Calculated properties

wurtzite GaN with Mg on 12.5% of the cation sites and Ti on 12.5% of the cation sites, stress-free, one quasi-random Ga36Mg6Ti6N48 cell by HSE06 (remark: not checked against measurements) => electromechanical coupling coefficient k_t² 3.2 %
wurtzite AlN with Ca on 8.33% of the cation sites and Sn on 8.33% of the cation sites, stress-free, one quasi-random Al40Ca4Sn4N48 cell by r2SCAN (remark: the same calculation in r2SCAN+rVV10 missed its lab check) => electromechanical coupling coefficient k_t² 6.9 %
lanthanum-doped wurtzite GaN (33.3% of cation sites), (0001) film, εxx = εyy = +3%, single SQS cell (Ga32La16N48) by PBEsol (remark: not checked against measurements) => electromechanical coupling coefficient k_t² 4.3 %
yttrium-doped wurtzite Al0.75Sc0.25N (16.7% of cation sites), (0001) film, εxx = εyy = 0%, single SQS cell (Al28Sc12Y8N48) by PBEsol (remark: the same calculation in r2SCAN+rVV10 missed its lab check) => electromechanical coupling coefficient k_t² 24.1 %